Simulation summary

NaC3O3N3H3Cl (P63/mmc); HSE06; computed direct gap E_g^dir: 5.75 eV; bandgap calculated with spin–orbit coupling (SOC): 5.72 eV
Fe1 Li3 O14 P4 V1 (P1); HSE06; computed band gap E_g: 2.20 eV